First-principles data

Fe1 Mn1 O8 S2 [C2/m] by PBE+U -> conduction-band effective mass 0.46 mₑ
O3 S1 Sc4 Se2 [C2] by PBE -> conduction-band effective mass 1.71 mₑ